Computed values

crystal, system, method, remark, result
Zn-Ti co-doped wurtzite AlN with 16.7% Zn and 16.7% Ti on the cation sites, "stress-free, one quasi-random Al32Zn8Ti8N48 cell, single domain", HSE06, not checked against measurements, "e33 1.57 C/m2; e31 -0.52 C/m2; e15 -0.22 C/m2; piezoelectric stress constant e31,f of a clamped thin film -1.16 C/m2"
w-Zn0.67Mg0.33O with Li at 8.33% of the metal sites and charge-balancing vacancies at 4.17% of the O sites, "stress-free, one quasi-random Zn28Mg16Li4O46 cell, single domain", PBEsol, not checked against measurements, "e33 1.37 C/m2; e31 -0.54 C/m2; e15 -0.42 C/m2; piezoelectric stress constant e31,f of a clamped thin film -1.28 C/m2"
In-Y co-doped wurtzite AlN with 16.7% In and 16.7% Y on the cation sites, "stress-free, one quasi-random Al32In8Y8N48 cell, single domain", PBEsol, not checked against measurements, "e33 1.69 C/m2; e31 -0.67 C/m2; e15 -0.43 C/m2; piezoelectric stress constant e31,f of a clamped thin film -1.41 C/m2"
polar orthorhombic (Pca21) ZrO2 with Mg on 6.25% of the cation sites and compensating vacancies on 3.12% of the O sites, "(111) film at 0% biaxial strain, one quasi-random Zr30Mg2O62 cell, single domain, axis 1 the long one and 3 along the polarization as counted from fluorite", PBEsol, not checked against measurements, e33 -0.68 C/m2; e31 0.23 C/m2; e32 -1.38 C/m2; e15 0.06 C/m2; e24 0.93 C/m2
wurtzite AlN containing 33.3 at.% yttrium relative to total cations, "stress-free, one quasi-random Al32Y16N48 cell, single domain", HSE06, not checked against measurements, "e33 2.13 C/m2; e31 -0.81 C/m2; e15 -0.40 C/m2; piezoelectric stress constant e31,f of a clamped thin film -1.97 C/m2"
polar orthorhombic HfO2 (space group Pca2₁), "(111) film at -2% biaxial strain, single domain, axis 1 the long one and 3 along the polarization as counted from fluorite", LDA, not checked against measurements, e33 -1.88 C/m2; e31 -1.01 C/m2; e32 -1.47 C/m2; e15 -0.09 C/m2; e24 0.75 C/m2
polar Pca2₁ phase of HfO2 with 6.25 cat.% Al and compensating vacancies on 1.56% of O sites, "(001) film at 0% biaxial strain, one quasi-random Hf30Al2O63 cell, single domain, axis 1 the long one and 3 along the polarization as counted from fluorite", PBEsol, not checked against measurements, e33 -1.42 C/m2; e31 -1.97 C/m2; e32 -1.59 C/m2; e15 -0.41 C/m2; e24 0.85 C/m2
"La,Ce-codoped polar orthorhombic (Pca2_1) Hf0.5Zr0.5O2 with La on 12.5% and Ce on 6.25% of the cation sites and compensating vacancies on 3.12% of the O sites", "stress-free, one quasi-random Hf13Zr13La4Ce2O62 cell, single domain, axis 1 the long one and 3 along the polarization as counted from fluorite", LDA, not checked against measurements; the polar phase is strongly distorted, e33 -0.65 C/m2; e31 -0.24 C/m2; e32 -0.57 C/m2; e15 0.19 C/m2; e24 0.51 C/m2
wurtzite Al0.75Sc0.25N with Zn on 4.17% of the cation sites and Hf on 4.17% of the cation sites, "stress-free, one quasi-random Al32Sc12Hf2Zn2N48 cell, single domain", r2SCAN, not checked against measurements, "e33 2.25 C/m2; e31 -0.67 C/m2; e15 -0.27 C/m2; piezoelectric stress constant e31,f of a clamped thin film -1.91 C/m2"
wurtzite AlN with Zn on 8.33% of the cation sites and Si on 8.33% of the cation sites, "(0001) film at +1% biaxial strain, one quasi-random Al40Zn4Si4N48 cell, single domain", r2SCAN+rVV10, not checked against measurements, "e33 1.58 C/m2; e31 -0.51 C/m2; e15 -0.25 C/m2; piezoelectric stress constant e31,f of a clamped thin film -0.99 C/m2"
AlN (wurtzite), "(0001) film at +2% biaxial strain, single domain", r2SCAN+rVV10, not checked against measurements, "e33 1.90 C/m2; e31 -0.49 C/m2; e15 -0.18 C/m2; piezoelectric stress constant e31,f of a clamped thin film -1.10 C/m2"
polar Pca2₁ phase of Hf0.5Zr0.5O2 with 6.25 cat.% Al and compensating vacancies on 1.56% of O sites, "(111) film at 0% biaxial strain, one quasi-random Hf15Zr15Al2O63 cell, single domain, axis 1 the long one and 3 along the polarization as counted from fluorite", PBEsol, not checked against measurements, e33 -1.47 C/m2; e31 -1.71 C/m2; e32 -1.70 C/m2; e15 -0.34 C/m2; e24 0.96 C/m2
"Zn0.67Mg0.33O (wurtzite, [V_O] = 4.17% of O sites, uncompensated)", "stress-free, one quasi-random Zn32Mg16O46 cell, single domain", r2SCAN+rVV10, not checked against measurements, "e33 1.43 C/m2; e31 -0.58 C/m2; e15 -0.41 C/m2; piezoelectric stress constant e31,f of a clamped thin film -1.38 C/m2"
polar Pca2₁ HfO2 with cation-site fractions of 6.25% Gd and 6.25% Ta, "stress-free, one quasi-random Hf28Gd2Ta2O64 cell, single domain, axis 1 the long one and 3 along the polarization as counted from fluorite", LDA, not checked against measurements, e33 -1.54 C/m2; e31 -1.32 C/m2; e32 -1.38 C/m2; e15 -0.15 C/m2; e24 0.75 C/m2
polar Pca2₁ phase of ZrO2 with 12.5 cat.% Cr and compensating vacancies on 3.12% of O sites, "stress-free, one quasi-random Zr28Cr4O62 cell, single domain, axis 1 the long one and 3 along the polarization as counted from fluorite", r2SCAN, not checked against measurements, e33 -1.02 C/m2; e31 -1.06 C/m2; e32 -1.33 C/m2; e15 -0.11 C/m2; e24 0.62 C/m2
boron-doped wurtzite AlN (8.33% of cation sites) with dopants filling consecutive basal planes in turn, "stress-free, Al44B4N48 cell, single domain", PBEsol, not checked against measurements, "e33 1.60 C/m2; e31 -0.58 C/m2; e15 -0.30 C/m2; piezoelectric stress constant e31,f of a clamped thin film -1.06 C/m2"